DFT results

Cs2AgF4 [Cmce] by vdW-DF3-opt2 -> heat of formation -2.24 eV atom⁻¹
pyrite-type ZnS2, based on the r2SCAN crystal structure by HISS -> computed band gap 3.03 eV [experiment: band gap = 2.7 eV]